{"formula": "Pt₂Sn₃", "sg": "P6₃/mmc", "case": "Bi_Sn (6-fold site), doped with 16.7% bismuth", "xc": "LDA (VWN)", "remark": "doubtful", "density of states within about 0.4 eV of the Fermi level [states/eV per atom]": 0.390}
{"formula": "MoSeTe", "case": "sheet", "xc": "HSE06@PBE", "computed band gap [eV]": 1.7}